Calculated properties

an isolated pair of neutral Sr and Te atoms, lowest electronic state found, relative to the separate atoms
functional: scalar-relativistic CCSD(T)
remark: not checked against measurements
V(r = 1.5 Å): 40.62 eV
V(r = 1.6 Å): 28.53 eV
V(r = 1.8 Å): 13.94 eV
V(r = 2 Å): 5.704 eV
V(r = 2.2 Å): 1.206 eV
V(r = 2.4 Å): -1.083 eV

C + Ru system (two neutral atoms in free space), lowest state found, referenced to the free atoms
functional: scalar-relativistic LDA
remark: not checked against measurements
V(r = 1 Å): 22.63 eV
V(r = 1.1 Å): 8.199 eV
V(r = 1.2 Å): -0.043 eV
V(r = 1.3 Å): -4.686 eV
V(r = 1.4 Å): -7.145 eV

an isolated pair of neutral Na and S atoms, lowest electronic state found, relative to the separate atoms
functional: scalar-relativistic ωB97M-V
remark: not checked against measurements
V(r = 0.4 Å): 850.5 eV
V(r = 0.45 Å): 651.8 eV
V(r = 0.5 Å): 502.7 eV
V(r = 0.6 Å): 283.5 eV
V(r = 0.7 Å): 164.0 eV
V(r = 0.8 Å): 99.26 eV

F + W system (two neutral atoms in free space), lowest state found, referenced to the free atoms
functional: scalar-relativistic LDA
remark: not checked against measurements; lacks spin-orbit coupling, which matters here
V(r = 1.4 Å): -0.469 eV
V(r = 1.5 Å): -3.548 eV
V(r = 1.6 Å): -5.296 eV

Tc + Ta system (two neutral atoms in free space), lowest state found, referenced to the free atoms
functional: scalar-relativistic r2SCAN
remark: not checked against measurements; r2SCAN's free Tc atom has a configuration that isn't the lowest in CCSD(T); lacks spin-orbit coupling, which matters here
V(r = 1.1 Å): 123.2 eV
V(r = 1.2 Å): 71.33 eV
V(r = 1.3 Å): 39.67 eV
V(r = 1.4 Å): 20.29 eV
V(r = 1.5 Å): 8.562 eV
V(r = 1.6 Å): 1.656 eV

C + Sn system (two neutral atoms in free space), lowest state found, referenced to the free atoms
functional: scalar-relativistic LDA
remark: not checked against measurements
V(r = 1 Å): 46.54 eV
V(r = 1.1 Å): 28.29 eV
V(r = 1.2 Å): 16.35 eV
V(r = 1.3 Å): 8.474 eV
V(r = 1.4 Å): 3.332 eV
V(r = 1.5 Å): 0.081 eV

Te + Ta system (two neutral atoms in free space), lowest state found, referenced to the free atoms
functional: scalar-relativistic ωB97M-V
remark: not checked against measurements; lacks spin-orbit coupling, which matters here
V(r = 1.8 Å): 8.000 eV
V(r = 2 Å): 0.544 eV
V(r = 2.2 Å): -2.482 eV

Cu + Kr system (two neutral atoms in free space), lowest state found, referenced to the free atoms
functional: scalar-relativistic LDA
remark: not checked against measurements
V(r = 0.25 Å): 10589.0 eV
V(r = 0.3 Å): 6951.1 eV
V(r = 0.35 Å): 4595.4 eV
V(r = 0.4 Å): 3177.4 eV
V(r = 0.45 Å): 2282.2 eV
V(r = 0.5 Å): 1663.5 eV

Ne + Os system (two neutral atoms in free space), lowest state found, referenced to the free atoms
functional: scalar-relativistic ωB97M-V
remark: not checked against measurements; lacks spin-orbit coupling, which matters here
V(r = 0.9 Å): 128.5 eV
V(r = 1 Å): 81.65 eV
V(r = 1.1 Å): 51.92 eV
V(r = 1.2 Å): 33.04 eV
V(r = 1.3 Å): 21.21 eV
V(r = 1.4 Å): 13.92 eV

As + In system (two neutral atoms in free space), lowest state found, referenced to the free atoms
functional: scalar-relativistic MP2
remark: not checked against measurements
V(r = 2.2 Å): -0.809 eV
V(r = 2.4 Å): -1.308 eV

Sc + Ni system (two neutral atoms in free space), lowest state found, referenced to the free atoms
functional: scalar-relativistic ωB97M-V
remark: not checked against measurements
V(r = 0.2 Å): 10901.2 eV
V(r = 0.25 Å): 6660.0 eV
V(r = 0.3 Å): 4267.4 eV
V(r = 0.35 Å): 2875.4 eV
V(r = 0.4 Å): 2031.3 eV
V(r = 0.45 Å): 1482.9 eV

an isolated pair of neutral Zn and Nb atoms, lowest electronic state found, relative to the separate atoms
functional: scalar-relativistic MP2
remark: not checked against measurements; less sure, as one determinant describes the pair poorly
V(r = 1.5 Å): 16.12 eV
V(r = 1.6 Å): 10.77 eV